Computed values

VASP (PBEsol with hybrid band edges) run on GeO2 doped to 10^15 cm⁻³ with gallium, grown at 800 °C in 10^−1 bar of hydrogen with the anion chemical potential a fraction 1 of the way from the anion-poor to the anion-rich limit, and subsequently annealed at 430 °C (remark: hydrogen from H2 or its compound with the anion, whichever gives it the lower chemical potential) finished: Fermi level at 300 K = 0.657 eV, acceptor level = 0.178 eV, log10 of the compensating charge per cm³ = 15, log10 of the solubility per cm³ = 17.96, supersaturation = -1.25 eV
Our DFT code (r2SCAN) run on cubic GaN:Mg (N_Mg = 10^16.2 cm⁻³, T_growth = 1200 °C, anion share = 1) finished: Fermi level at 300 K = 0.227 eV
Our DFT code (r2SCAN) run on ZnO, doped with 10^17 cm⁻³ Li, grown at 1300 °C with anion share 1 and 10^0 bar of hydrogen, annealed at 950 °C (remark: hydrogen from H2 or its compound with the anion, whichever gives it the lower chemical potential) finished: Fermi level at 300 K = 0.191 eV, log10 of the solubility per cm³ = 21.21, supersaturation = -1.98 eV